First-principles data

According to PBEsol at r2SCAN's lattice, a C dopant on an Al site (CAl) in AlN (charge -1, Cs symmetry) has a mean distance from C to 3 N neighbours (for the defect's C) of 1.565 Å.